We ran PBEsol on a B(Si) center (site 2 of 2) in Ge4Si [No. 8] (1 of 6 replaced) and found that its calculated maximum gap around the Fermi energy is 0.317 eV and its calculated energy gap between occupied and unoccupied states is 0.000 eV. As measured, undoped Ge0.8Si0.2 (alloy, Fd-3m) has a band gap of 0.86 eV (single crystal).
We ran optB88-vdW on a V(Pt)⁰ center (site 3 of 5) in Mg3Pt12Ag [No. 123] (simulation box of 32 atoms) and found that its electronic DOS in a window of about ±0.4 eV centered on the Fermi energy is 0.770 states/eV per atom.
We ran r2SCAN on a (100) slab of RbCrCl3 [No. 15] (film thickness 12.0 Å) (remark: not the ground state) and found that its electron affinity χ is 2.84 eV.
We ran PBEsol on the (100) surface of Ba2YTaO6 [I4/m] (8.9 Å film) and found that its specific surface energy is 1.15 J/m^2.
We ran HSE06 on Ni4CuAl5 [P4/mmm] and found that its calculated bandgap energy is 0.00 eV.
We ran PBEsol on a (11-20) slab of BaLaAu4 [No. 191] (film thickness 7.1 Å) and found that its WF is 3.49 eV.
We ran HSE06 on a (010) slab of Pt5NiGe3 [No. 38] (film thickness 5.8 Å) and found that its electronic DOS in a window of about ±0.2 eV centered on the Fermi energy is 0.307 states/eV per atom.
We ran HSE06 on a V(Ti)⁰ center in Ti2InGa [No. 123] (32-atom simulation cell, with respect to the elemental phases) (remark: doubtful: it includes the strain energy of another functional's geometry) and found that its E_form is 1.83 eV.
We ran PET-OMat-S (machine-learned potential) on B substituting for C (next to 6 Nb) in Nb3WAl2C2 [P3m1] (1 in 8) and found that its substitutional energy is 0.30 eV.
When the (010) surface of Bi2Se2Te [Immm] (8.7 Å film) is calculated with r²SCAN+rVV10, the electron affinity χ is 4.94 eV.
When a P(O) center in anticotunnite dilithium oxide (doped with 12.5% phosphorus) is calculated with r2SCAN, the average distance from the impurity site to the 7 nearest atoms is 2.458 Å and the relative change in volume per atom is 23.88 %.
When a (001) slab of CsLiI2 [No. 129] (film thickness 10.5 Å) is calculated with PBEsol, the electron affinity χ is 1.78 eV.
When GeSi3C3Sn [No. 1] is calculated with LDA, the electronic DOS in a window of about ±0.4 eV centered on the Fermi energy is 0.129 states/eV per atom.
We ran N12 on a V(Rh)⁰ center in Nb4Rh [No. 166] (supercell of 35 atoms, under niobium-rich conditions) (remark: doubtful: it includes the strain energy of another functional's geometry) and found that its E_form is 3.08 eV.
We ran r²SCAN+rVV10 on a (010) slab of Rb2CaZn2Se4 [No. 12] (film thickness 8.2 Å) and found that its specific surface energy is 0.65 J/m^2.
We ran HSE06 on CsGaO2 [No. 12] and found that its V/N is 14.6 Å³ per atom.
We ran HSE06 on a (110) slab of Ti5Ru4Al [No. 123] (film thickness 4.3 Å) and found that its calculated bandgap energy is 0.00 eV.
We ran Stillinger-Weber (force field) on Hg2Zn3Se5 [Imm2] (remark: without LO-TO splitting) and found that its ω_max(Γ) is 322 1/cm.
We ran r2SCAN on Ag4SnBi [No. 216] and found that its electronic DOS in a window of about ±0.4 eV centered on the Fermi energy is 0.324 states/eV per atom.
When a Ge(Pd) center (site 1 of 2) in α-NbPd3 (doped with 16.7% germanium) is calculated with r2SCAN, the lattice parameter a is 3.890 Å, the lattice constant c is 8.131 Å, the average distance from the impurity site to the 12 nearest atoms is 2.797 Å and the relative change in volume per atom is 0.731 %.
When a Mn(Pt)⁰ center in Nb2Mn3Pt [No. 166] (simulation box of 24 atoms) is calculated with PBEsol+DMFT, the highest long-lived on-site d-electron moment in the paramagnetic (PM) phase is 0.896 μB and the largest unscreened (instantaneous) d-shell local moment is 2.209 μB.
When a neutral Al-on-Mg antisite in MgGaAlO4 [C2/m] (42-atom cell) is calculated with TASK, the calculated maximum gap around the Fermi energy is 5.260 eV and the calculated energy gap between occupied and unoccupied states is 0.000 eV.
When a Li(Si) center (next to 1 C) in Ge5Si2C9 [No. 6] (doped with 12.5% lithium) is calculated with vdW-DF, the electronic DOS in a window of about ±0.4 eV centered on the Fermi energy is 0.153 states/eV per atom.
We ran MS-B86bl on L21 TiCu2Al and found that its optical reflectance for 589 nm light is 42.04 %, its refractive index n (λ = 589 nm) is 2.617, its extinction coefficient at 589 nm is 2.231, its refractive index n (λ = 193 nm) is 1.168 and its extinction coefficient at 193 nm is 2.568.